Simulation summary

r2SCAN+rVV10//rev-vdW-DF2 predicts that CF2* on C-precovered Ru(0001), 3.9 C nm⁻² (1.02 nm² cell) (remark: the same calculation in rev-vdW-DF2 missed its lab check on clean surfaces; the search may have missed a lower arrangement of the layer) has a formation energy referenced to gas-phase HF, CH4 and H2 of 2.06 eV and a shift in adsorption energy vs. the clean surface (positive if weaker) of 0.08 eV.